Computed values

crystal & space group & system & theory & remark & result \\
\hline
As4P3Br3 & - & two-dimensional (2D) nanosheet & PBE & doubtful & ionization energy 5.4 eV \\
PdIr & P4/mmm, No. 123 & - & PBEsol & - & density of states within about 0.4 eV of the Fermi level 1.291 states/eV per atom; energy of mixing from Pd and Ir in the Fm-3m structure 180.8 meV/atom \\